Computed values

| Compound | Symmetry | Theory | Bulk modulus [GPa] |
|---|---|---|---|
| Cd2Zn3Se3TeS | Cm, #8 | GGA-PBEsol | 57 |